Calculated properties

GAM run on K2Li2ThS4(010) surface (No. 12), 4.1 Å thick film finished: VBM depth below vacuum = 4.73 eV
DFT-PBEsol run on Sc3ZnAl3Ge2 (P-62m) finished: bulk modulus K = 95 GPa
HISS run on CuMnBiSe3(010) surface (No. 11), 7.8 Å thick film (remark: not the ground state) finished: calculated bandgap energy = 1.94 eV
DFT-PBEsol run on Cu4SiGeSe6 (No. 8) finished: mixing energy relative to Cu2SiSe3 and Cu2GeSe3 in the Cmc21 structure = 0.023 meV per atom
r²SCAN+SOC run on RhPt8Pd2(100) surface (No. 12), 6.8 Å thick film finished: average DOS within approximately ±0.2 eV of the Fermi level = 1.476 states/eV per atom
DFT-r2SCAN run on LaCo2BP (No. 107), neutral boron antisite on the phosphorus site, 25-atom cell, μi = μi(pure element) finished: formation energy = 1.60 eV
PET-OMat-S (machine-learned potential) run on ScHfAu4(010) surface (No. 12), 8.8 Å thick film finished: surface formation energy = 1.69 J/m²
rVV10 run on TiAl2Br8 (No. 15), silicon at the aluminum position, on 1 of 8 sublattice sites finished: total spin magnetic moment of the cell = 7 Bohr magnetons, highest spin magnetic moment among all atomic sites = 1.612 Bohr magnetons
vdW-DF-cx run on NbCoSi (No. 129) (remark: doubtful: it includes the strain energy of another functional's geometry) finished: formation energy from the elements = -0.73 eV per atom
DD-r²SCANH run on yttrium orthoscandate (YScO3) (No. 74), barium at the yttrium position, 25% Ba doping finished: calculated widest band gap in the vicinity of the Fermi level = 3.929 eV, calculated gap between the highest occupied and lowest unoccupied levels = 2.173 eV, total spin magnetic moment of the cell = 1 Bohr magnetons, highest spin magnetic moment among all atomic sites = 0.806 Bohr magnetons; vs measured: YScO3 (amorphous): band gap = 6.0 eV (film)
DFT-r2SCAN run on HfMoO4 (Cmmm), neutral Hf vacancy, 24-atom cell finished: spin polarisation near the Fermi level = 96.90 %, total spin magnetic moment of the cell = 4 Bohr magnetons, highest spin magnetic moment among all atomic sites = 0.699 Bohr magnetons
v2-sregTM run on LaZrPd6 (No. 123) finished: average DOS within approximately ±0.4 eV of the Fermi level = 0.203 states/eV per atom
DFT (LDA) run on rock salt neptunium mononitride finished: average volume per atom = 13.5 Å³/atom
DFT-HSE06 run on Ti2VFe (P4/mmm), (110) surface, 8.3 Å film finished: average DOS within approximately ±0.2 eV of the Fermi level = 0.657 states/eV per atom
DFT-PBEsol run on Ba2MgAu6Al (No. 166), europium at the barium position, on 1 of 6 sublattice sites finished: average DOS within approximately ±0.4 eV of the Fermi level = 0.621 states/eV per atom, spin polarisation near the Fermi level = 34.86 %, total spin magnetic moment of the cell = 7.055 Bohr magnetons, highest spin magnetic moment among all atomic sites = 6.874 Bohr magnetons
optB88-vdW run on Ca2PtPd3Al4 (P-4m2), neutral C interstitial, 30-atom cell finished: average DOS within approximately ±0.4 eV of the Fermi level = 0.445 states/eV per atom
DFT-HSE06 run on Mg23AuZn4Ga4 (No. 1) finished: average DOS within approximately ±0.4 eV of the Fermi level = 0.331 states/eV per atom
AM05 run on MgScPd6 (No. 123), neutral vacancy on the palladium sublattice (next to 8 Pd and 4 Sc), 32-atom supercell finished: average DOS within approximately ±0.4 eV of the Fermi level = 0.794 states/eV per atom
DFT-PBEsol run on PdZn8 (No. 139), neutral interstitial hydrogen atom, 27-atom supercell finished: average DOS within approximately ±0.4 eV of the Fermi level = 0.269 states/eV per atom
DFT-HSE06 run on Fe5NiIr5Ga (P1) (remark: not the ground state) finished: magnetic moment per atom = 1.71 μB/atom
DFT-r2SCAN run on CaY2In9 (No. 123), silver at the indium position (site 1 of 4), on 1 of 18 sublattice sites finished: average DOS within approximately ±0.4 eV of the Fermi level = 0.395 states/eV per atom
HISS run on SrVAlS4 (No. 125) finished: bulk modulus K = 38 GPa
r²SCANh run on InAl4AsSbP3 (Cm) finished: calculated bandgap energy = 1.66 eV
DFT-PBEsol run on LiRuO3 (No. 62) finished: formation energy from the elements = -1.35 eV per atom
DFT-PBEsol run on V2Ru2Ga (Cmcm), (010) surface, 10.6 Å film finished: E_vac − EF = 5.09 eV
DFT-PBEsol run on AgIn4(110) surface (No. 87), 14.6 Å thick film finished: average nearest-neighbor distance ⟨dNN⟩ = 2.887 Å, film thickness measured between the outermost atomic centers = 13.46 Å, closest atom–atom distance = 2.802 Å
DFT-r2SCAN run on Al4HfZr2C6 (R-3m), neutral Zr interstitial, 52-atom cell finished: average DOS within approximately ±0.4 eV of the Fermi level = 0.066 states/eV per atom
DFT-PBEsol run on Mn5PtNi6 (Pmmm), neutral O interstitial, 24-atom cell, from the pure elements finished: formation energy = -0.64 eV
DFT-PBEsol run on CaMgAuIn, (110) film, ~12 Å thick, indexed on the ordered crystal's axes, outermost In replaced by Zn finished: average nearest-neighbor distance ⟨dNN⟩ = 2.762 Å, out-of-plane distance between the outermost atoms = 10.85 Å, separation between a replacement atom and the closest atom in the rest of the thin film = 2.575 Å
DFT-r2SCAN run on InAuNiSn (No. 156), neutral indium antisite on the nickel site (next to 2 Au, 3 In and 3 Sn), 36-atom cell, μi = μi(pure element) finished: formation energy = 1.20 eV
DFT-HSE06 run on NaBeSb (No. 194) finished: formation energy from the elements = -0.26 eV per atom
DFT-HSE06 run on Fe3Pt2Ni (No. 12) finished: calculated bandgap energy = 0.00 eV